We ran transition-state theory on optB88-vdW//r2SCAN+rVV10 on the reaction [C6H6N]* + CCTBA → [C6H6N]Co2(CO)5(C6H10)* + CO (CCTBA = dicobalt hexacarbonyl tert-butylacetylene) at a full inhibitor layer of aniline (bound by aniline → C6H6N* + ½ H2; 4.5 per nm²) on bare TiN(100) surface (lateral cell area 1.78 nm², under 10 Pa of gas) (remark: not checked against measurements; from a constrained structure, not a true saddle; the final products' energy is unknown; with estimated vibrations) and found that its log10 of the net rate per site in s⁻¹ at 150 °C, ignoring competing reactions is -61.6, its log10 of the net rate per site in s⁻¹ at 250 °C, ignoring competing reactions is -50.3 and its log10 of the net rate per site in s⁻¹ at 350 °C, ignoring competing reactions is -42.5. When the reaction O-H* + HfCl4 → O-HfCl3* + HCl at a full inhibitor layer of dichlorodimethylsilane (bound by SiMe2Cl2 + H* → SiC2H6Cl* + HCl; 3.3 per nm²) on amorphous HfO2 with 6.7 OH/nm² (lateral cell area 1.19 nm², under 10 Pa of gas) is calculated with transition-state theory on rev-vdW-DF2//r2SCAN+rVV10 (remark: not checked against measurements; one patch of a glass that a learned potential made; with estimated vibrations), the log10 of the net rate per site in s⁻¹ at 150 °C, ignoring competing reactions is -18.9, the log10 of the net rate per site in s⁻¹ at 250 °C, ignoring competing reactions is -15.5 and the log10 of the net rate per site in s⁻¹ at 350 °C, ignoring competing reactions is -13.2. We ran transition-state theory on optB88-vdW//r2SCAN+rVV10 on the reaction Ru(tmm)(CO)3 → Ru(tmm)(CO)2* + CO* (Ru(tmm)(CO)3 = tricarbonyl(trimethylenemethane)ruthenium) at a full inhibitor layer of (tert-butyl)(dimethylamino)dimethylsilane (bound by SiMe2(tBu)(NMe2) → SiC8H20N* + ½ H2; 1.9 per nm²), less one molecule per cell, on bare Ru(0001) (1.57 nm² cell, gas at 10 Pa) (remark: not checked against measurements; an unconfirmed saddle; with estimated vibrations) and found that its log10 of the net rate per site in s⁻¹ at 150 °C, ignoring competing reactions is 4.2, its log10 of the net rate per site in s⁻¹ at 250 °C, ignoring competing reactions is 4.2 and its log10 of the net rate per site in s⁻¹ at 350 °C, ignoring competing reactions is 4.1. We ran transition-state theory on optB88-vdW//r2SCAN+rVV10 on the reaction [C6H5N]H* + Y(MeCp)3 → [C6H5N]Y(MeCp)2* + MeCpH (Y(MeCp)3 = tris(methylcyclopentadienyl)yttrium) at a full inhibitor layer of aniline (bound by aniline → C6H6N* + ½ H2; 2.7 per nm²) on bare W(110) slab (lateral cell area 1.48 nm², under 10 Pa of gas) (remark: not checked against measurements; with estimated vibrations) and found that its log10 of the net rate per site in s⁻¹ at 150 °C, ignoring competing reactions is -8.7, its log10 of the net rate per site in s⁻¹ at 250 °C, ignoring competing reactions is -7.6 and its log10 of the net rate per site in s⁻¹ at 350 °C, ignoring competing reactions is -6.8. When the reaction [C6H6N]* + Ru(tmm)(CO)3 → [C6H6N]Ru(tmm)(CO)2* + CO (Ru(tmm)(CO)3 = tricarbonyl(trimethylenemethane)ruthenium) at a full inhibitor layer of aniline (bound by aniline → C6H6N* + H*; 2.7 per nm²), less one molecule per cell, on bare amorphous Al2O3 (1.11 nm² cell, gas at 10 Pa) is calculated with transition-state theory on ωB97M-V//r2SCAN+rVV10 (remark: not checked against measurements; from a constrained structure, not a true saddle; one patch of a glass that a learned potential made; with estimated vibrations), the log10 of the net rate per site in s⁻¹ at 150 °C, ignoring competing reactions is -19.3, the log10 of the net rate per site in s⁻¹ at 250 °C, ignoring competing reactions is -15.5 and the log10 of the net rate per site in s⁻¹ at 350 °C, ignoring competing reactions is -12.9. When the reaction [C8H17O3P]H* + RuO4 → [C8H17O3P]ORuO2(OH)* at a full inhibitor layer of octylphosphonic acid (bound by OctPO3H2 → PC8H18O3* + ½ H2; 5.4 per nm²) on bare Cu(111) (1.48 nm² cell, gas at 10 Pa) is calculated with transition-state theory on r2SCAN+rVV10 (remark: not checked against measurements; with estimated vibrations), the log10 of the net rate per site in s⁻¹ at 150 °C, ignoring competing reactions is -7.1, the log10 of the net rate per site in s⁻¹ at 250 °C, ignoring competing reactions is -5.7 and the log10 of the net rate per site in s⁻¹ at 350 °C, ignoring competing reactions is -4.8. When the reaction O-H* + Co(iPr-amd)2 → O-Co(iPr-amd)* + HiPr-amd (Co(iPr-amd)2 = bis(N,N'-diisopropylacetamidinato)cobalt) on amorphous SiO2 with 4.1 OH per nm² (1.45 nm² cell, gas at 10 Pa) is calculated with transition-state theory on ωB97M-V//r2SCAN+rVV10 (remark: r2SCAN+rVV10 missed its lab check on sticking probabilities; from a constrained structure, not a true saddle; its electronic state is in doubt; one patch of a glass that a learned potential made; the slab has a lower form; with estimated vibrations), the log10 of the net rate per site in s⁻¹ at 150 °C, ignoring competing reactions is -0.6, the log10 of the net rate per site in s⁻¹ at 250 °C, ignoring competing reactions is 0.3, the log10 of the net rate per site in s⁻¹ at 350 °C, ignoring competing reactions is -0.6 and the log10 of the net rate per site in s⁻¹ at 450 °C, ignoring competing reactions is -1.6.